Simulation summary

We ran r2SCAN+rVV10 on an Au(110) substrate with a pseudomorphic W coating (remark: this method missed its lab check on wetting) and found that its formation energy per atom of monolayer 1 relative to the unstrained bulk metal (negative = wetting) is 2.94 eV, its formation energy per atom of monolayer 2 relative to the unstrained bulk metal is 0.04 eV, its formation energy per atom of monolayer 3 relative to the unstrained bulk metal is 0.00 eV, its areal energy cost of depositing the first monolayer from the bulk metal (negative if favorable) is 3.97 J/m^2, its monolayer binding energy per adatom, relative to atoms in vacuum, for the first ML (> 0 if bound) is 5.41 eV and its energy per atom to bury the first monolayer beneath the top substrate layer is -1.13 eV.

We ran PBEsol ΔSCF on r2SCAN+rVV10 geometries on a surface Ti atom (bonded to 8 Si, and to F of the adsorbate; level with the adsorbate-free surface's top heavy atom; one of 3 alike) beside intact adsorbed hexafluorobutadiene on bare C54-TiSi2(001) (coverage 0.64 per nm²) (remark: its lab check passed, but had no case like this; the thin slab distorts; the surface is metastable, as it has a lower form; at best metastable, as a reacted form is lower) and found that its binding energy offset of the titanium 2p3/2 photoemission peak from the substrate's own peak is 0.51 eV.

We ran DFT (r2SCAN) on Zn on Al's site next to a vacancy of N in wurtzite AlN [P63mc] (in its lowest form at each charge) (remark: not checked against measurements) and found that its ε(2+/1+) − Ev is 0.76 eV, its rate of change with pressure of ET − EV for the (+2/+1) level is -30 meV/GPa and its linear pressure coefficient of E_CBM − ε(+2/+1) is 72 meV/GPa.

We ran transition-state theory on optB88-vdW//r2SCAN+rVV10 on the reaction O-[C3H9Si]* + MoO2Cl2 → O-MoOCl2(O[C3H9Si])* at a full inhibitor layer of (dimethylamino)trimethylsilane (bound by SiMe3(NMe2) + H* → SiC3H9* + C2H7N; 2.5 per nm²), less one molecule per cell, on SiO₂(101) (α-cristobalite, 4.9 single SiOH/nm²) (1.63 nm² supercell, gas pressure 10 Pa) (remark: not checked against measurements; with estimated vibrations) and found that its common logarithm of the forward reaction rate coefficient (per second, from the adsorbed state) at 400 °C is -3.6.

We ran binary-encounter-Bethe (BEB) theory on Hartree-Fock orbitals with an ωB97M-V threshold on gaseous Ga(NEt2) (name: (diethylamido)gallium) (remark: not checked against measurements) and found that its Maxwellian electron-impact ionization rate coefficient at Te = 2 eV is 8.7e-16 m³/s, its Maxwellian electron-impact ionization rate coefficient at Te = 3 eV is 5.1e-15 m³/s, its Maxwellian electron-impact ionization rate coefficient at Te = 5 eV is 2.6e-14 m³/s and its Maxwellian electron-impact ionization rate coefficient at Te = 10 eV is 1.2e-13 m³/s.

We ran RPBE//rev-vdW-DF2 on the reaction Al(N(CH3)2)2(Cp)* → Al(N(CH3)2)(Cp)* + N(CH3)2* on Al/Co-terminated CoAl(110) (remark: this method puts whole depositions too far uphill; the program warned about an electronic state) and found that its ΔEr (each adsorbed species calculated separately) is -0.17 eV.

When zinc on the titanium site in rutile (TiO₂) (charge 0, atom: O with 1 O at 1.48 Å and 2 Ti at 1.98 to 2.13 Å, 2.9 Å from the defect) is calculated with DFT (r2SCAN), the ground-state partial charge on oxygen from Bader analysis is -0.63 e and the Bader charge difference Δq of O (defective minus pristine crystal) is 0.54 e.

When an O atom (bonded to 1 In and 2 Zn; 4.00 Å from the defect) at an O vacancy holding two H (charge +2; as one H on metal and a hydroxyl; the missing O was bonded to 2 In, 1 Ga and 1 Zn; nearest metals Ga at 1.9 Å, In at 2.2 Å, In at 2.6 Å, Zn at 2.6 Å and Zn at 3.5 Å) in amorphous InGaZnO4 of low density (4.75 g/cm³) is calculated with HSE06 on r2SCAN geometries (remark: such values missed their lab check; a learned potential made the glass), the ¹⁷O C_Q is 5.21 MHz.

We ran LC-ωPBE-D3(BJ)/SMD//B3LYP-D4 with no outer waters on the aqueous conversion of [Cu(C3H4N2)2]⁺ (linear, singlet, ligand bound by 2 ring N, protonated at ring N ×2) to [Cu(C3H4N2)2(H2O)]⁺ (T-shaped, singlet, ligand bound by 2 ring N, protonated at ring N ×2) (balanced by liquid water; ligand, in any protonation state: pyrazole) (remark: not checked against measurements) and found that its standard ΔG at 25 °C is 11.8 kJ/mol.

We ran r2SCAN on PBEsol geometries on S randomly substituted for N in Ta₂N [P3̄m1, no. 164] (defect-to-lattice-site ratio 3.0:100, corresponding to 9% of the nitrogen positions) and found that its electronic density of states at the Fermi energy, N(EF) is 0.39 states/(eV atom).

We ran transition-state theory on optB88-vdW//r2SCAN+rVV10 on the reaction O-H* + Hf(NMe2)4 → O-Hf(NMe2)3* + HNMe2 (Hf(NMe2)4 = tetrakis(dimethylamido)hafnium) on β-Si3N4(0001) with 6.0 OH and 6.0 NH per nm² (1.50 nm² cell, gas at 10 Pa) (remark: r2SCAN+rVV10 missed its lab check on sticking probabilities; a lower path may exist; the slab has a lower form) and found that its log10 of the net turnover frequency in s⁻¹ at 150 °C, neglecting competing reactions is 4.1, its log10 of the net turnover frequency in s⁻¹ at 250 °C, neglecting competing reactions is 4.1, its log10 of the net turnover frequency in s⁻¹ at 350 °C, neglecting competing reactions is 4.0 and its log10 of the net turnover frequency in s⁻¹ at 450 °C, neglecting competing reactions is 4.0.

We ran LAK on r2SCAN geometries on an In atom (bonded to 6 O at 2.18 to 2.24 Å) in amorphous indium gallium zinc oxide with an atomic ratio of In:Ga:Zn = 5:1:6 (quenched sample no. 2, free of defects) (remark: such values missed their lab check, which had only other elements; a learned potential made the glass) and found that its ¹¹⁵In quadrupole coupling C_Q (eQV_zz/h) is 111 MHz.

We ran r2SCAN+rVV10 on the reaction O-H* + AlMe3 → O-AlMe2* + CH4 (first ligand exchange) on hydroxylated monoclinic HfO2(001), with 7.6 bridging OH per nm² (1.06 nm² cell) (remark: not checked against measurements) and found that its energy of adsorption of the unreacted species (exothermic taken as negative) is -1.86 eV, its ΔE_rxn (separated reactants → separated products) is -2.39 eV, its E_rxn at the preferred site among those considered (non-interacting reactants to non-interacting products) is -3.35 eV, its reaction energy ΔE from non-interacting reactants to adsorbed products, desorption not included is -2.67 eV and its desorption energy of the gaseous byproduct is 0.28 eV.

When Si₂H₆(a) + Cl(a) → SiH₃SiH₂(a) + HCl(a) on tetragonal MoSi₂(112) (Si-terminated) is calculated with rev-vdW-DF2 (remark: this method missed its lab check), the transition-state energy relative to the separately adsorbed reactants is 1.41 eV.

When the etch step *Ga + *OH + HCl(g) → *Ga-Cl + H2O(g) (HCl turning OH into H2O) on GaN(101̄0) with each topmost Ga capped by one OH and each topmost N by one H (A_cell = 0.99 nm²) is calculated with r2SCAN+rVV10 (remark: not checked against measurements; a higher saddle may lie on the way; the saddle covers only a later part of the step), the E_act (measured from the beginning of the reaction pathway) is 0.23 eV, the saddle-point energy relative to the separated-reactant asymptote is -0.72 eV and the overall reaction barrier, taken as the greatest climb from any state to a later one on the energy profile including desorption is 0.63 eV.

We ran ωB97M-V//ωB97X-D3(BJ) on the formation of WH(NH₂)(CO)₅ from W(CO)₅ and NH₃ by gas-phase oxidative addition and found that its Eckart tunneling correction factor for the highest transition state at 100 °C is 2.1, its Eckart tunneling correction factor for the highest transition state at 200 °C is 1.6, its Eckart tunneling correction factor for the highest transition state at 300 °C is 1.4 and its Eckart tunneling correction factor for the highest transition state at 400 °C is 1.2.

When one CO2 molecule in BPSG oxide with atomic ratios B/Si = 3/14 and P/Si = 2/14 (simulation cell Si₂₈B₆P₄O₇₅) is calculated with transition-state theory on PBE0-D3(BJ) on r2SCAN+rVV10 geometries (remark: not checked against measurements; the glass is a bond-switching model; may hold only below about 10^4 Pa; uncertain by an order of magnitude or more; a real film may be far more permeable), the median log10 gas permeability over 5 cells (mol·m⁻¹·s⁻¹·Pa⁻¹, dilute limit, 25 °C) is -33.3.

We ran rev-vdW-DF2//r2SCAN+rVV10 on the reaction HfCpCl3 → Hf(C5H5)Cl2* + Cl* (HfCpCl3 = trichloro(cyclopentadienyl)hafnium) at a full inhibitor layer of acetic acid (bound by AcOH → C2H3O2* + ½ H2; 7.6 per nm²) on bare Ru(0001) slab (in-plane cell area 1.57 nm²) (remark: not checked against measurements; from a constrained structure, not a true saddle; the inhibitors move aside, over an unknown barrier) and found that its ΔE‡ relative to the separated reactants is 5.15 eV, its Ea from the adsorbed state is 5.53 eV and its ETS(inhibited) − ETS(uninhibited), each at its best site is 7.54 eV.

We ran ωB97M-V/SMD//B3LYP-D4 on In-O bond breaking by HF(aq) plus H₃O⁺(aq) in In₂O₃ modeled as an In(OH)₂(H₂O)-OIn(OH)₂(H₂O) cluster (via initial addition of the incoming ligand to the metal, 1 M etchant as a preformed complex, 3 added explicit waters) (remark: this method missed its lab check; the change with temperature is unreliable; the metal has fewer neighbors than in many solids, so may react far more easily than its film; the metal may hold too few waters; ωB97M-V's barriers on metals are below measured ones; forms with a further bridge, which can be much lower, were left out) and found that its free energy of activation ΔG_act (80 °C, max. rise from reactants or any prior minimum) is 66.2 kJ/mol and its lg(k/s⁻¹) per bond from Eyring theory at 80 °C and c(preassociated etchant) = 1 mol/L is 3.1.

When CH₃CH(CH₃)NCCH₂ adsorbed on NiSi(111) exposing both Ni and Si atoms is calculated with r2SCAN+rVV10//rev-vdW-DF2 (remark: the same calculation in rev-vdW-DF2 missed its lab check), the surface binding energy of the adsorbate, Eb (negative if bound) is -3.00 eV and the formation energy relative to CH₄(g), NH₃(g) and H₂(g) is 3.89 eV.

We ran PBEsol on r2SCAN geometries on dissolved Au in Al3Sc [Pm-3m] (rich limits set by the pure elements or spontaneous vacancies, ignoring other compounds) (remark: the same calculation in r2SCAN missed its lab check) and found that its Q (V_Al mechanism, equilibrium, Al-rich, from the most stable site) is 2.82 eV and its equilibrium Ea for Al-vacancy-assisted diffusion from the ground-state site, Sc-rich is 2.19 eV.

We ran r2SCAN-D4//ωB97X-D3(BJ) on the gas-phase dissociative ionization e⁻ + SnH3(NHtBu) → SnH2(NHtBu)⁺ + H + 2 e⁻ (remark: not checked against measurements) and found that its thermodynamic threshold energy at 0 K is 9.51 eV.

When rhodium on the zirconium site in monoclinic ZrO₂ (total magnetic moment 1 μB for q = 0 and 0 μB for q = -1) is calculated with DD-r2SCAN (remark: the host also self-traps holes; such barriers missed their lab check, and real ones can be far lower), the Marcus barrier for hole capture in charge state -1 is 0.52 eV.

When Pd₂B [Pnnm, no. 58] (DFT-r2SCAN optimised structure, c0 < a0 < b0) is calculated with PBEsol + Boltzmann transport with a constant mean free path (remark: not checked against measurements), the relative resistivity change in a transverse magnetic field (orbital effect, averaged over three axes, B times mean free path of 100 T nm) is 0.43 %, the relative resistivity change in a transverse magnetic field (orbital effect, averaged over three axes, B times mean free path of 1000 T nm) is 15 %, the orbital Δρ/ρ (B ∥ I, three-axis average, Bℓ = 100 T nm) is 0.14 % and the orbital Δρ/ρ (B ∥ I, three-axis average, Bℓ = 1000 T nm) is 6.3 %.

When cation-deficient wurtzite Al₀.₇₅Sc₀.₂₅N with 2.08% of cation sites vacant to compensate Zr on 6.25% of cation sites ((0001) layer biaxially strained by -3%, one Al₃₂Sc₁₂Zr₃N₄₈ quasirandom cell, no configurational averaging) is calculated with DFT (r2SCAN) (remark: the same calculation in r2SCAN+rVV10 missed its lab check), the high-frequency relative permittivity ε∞ perpendicular to c is 5.01 and the εzz^∞ (z ∥ c) is 5.25.

When an unsupported (111) nanosheet comprising 3 cationic layers of orthorhombic Pca21-Hf₀.₅Zr₀.₅O₂ ([001] polar axis, Hf and Zr on alternating atomic planes, adsorption of 4 H₂O per face plus transfer of 1 H⁺ from the positive to the negative face in each 45 Å² cell) is calculated with PBEsol on r2SCAN+rVV10 geometries (remark: not checked against measurements; some molecules are loosely bound and turn easily; sensitive to the arrangement of H), the ΔE_vac (P+ surface minus P− surface) is 0.80 eV.

When gaseous Y(C5Me5)3 is calculated with PBE0-D3(BJ), the shortest Y-C distance, centre to ligand is 2.729 Å, the longest Y-C bond length, centre to ligand is 2.807 Å, the central Y atomic charge from intrinsic atomic orbitals is 1.24 e and the q_Bader(Y), central atom is 1.94 e.

We ran DFT (LDA) on Zn-Ti co-doped wurtzite GaN with 16.7% Zn and 16.7% Ti on the cation sites ((0001) growth plane, +2% biaxial strain, one quasi-random Ga₃₂Zn₈Ti₈N₄₈ simulation cell, free of domain walls) (remark: the same calculation in r2SCAN+rVV10 missed its lab check) and found that its d33,f (clamped film, out-of-plane) is 5.41 pm/V.

When InP (F-43m) with Ge on 3.12% of the P sites (6.1×10²⁰ cm⁻³) (periodic array of neutral dopants, at the undoped r2SCAN+rVV10 lattice) is calculated with DFT (r2SCAN) (remark: not checked against measurements), the average linear lattice expansion if the cell were free to relax is 0.124 %, the linear lattice strain per unit dopant concentration is 2.02 Å³ and the computed strain-only band gap change ΔEg on doping is -0.022 eV.

We ran r2SCAN+rVV10//rev-vdW-DF2 on the surface reaction SiH₂OH_ads → SiHOH_ads + H_ads on single-crystal Mo(111) (remark: not checked against measurements) and found that its ΔEr (each adsorbed species calculated separately) is -0.18 eV.

When the gas-phase dissociative ionization e⁻ + Ru(allyl)Cl(CO) → Ru(allyl)(CO)⁺ + Cl + 2 e⁻ is calculated with B2GP-PLYP-D3(BJ)//ωB97X-D3(BJ) (remark: not checked against measurements), the thermodynamic threshold energy at 0 K is 11.08 eV.

We ran ωB97M-V/SMD//B3LYP-D4 on the third transition state in the aqueous cleavage of the Si-H bond of Si(GeH3)(SiH3)(OH)-H (a cluster model of SiGe) by F⁻ (3 further explicit waters, etchant at 1 mol/L, associative path; at this point: 2 H transfers) and found that its net atomic charge of the silicon centre from intrinsic atomic orbitals is 1.15 e and its leaving H atom charge (IAO) is -0.48 e.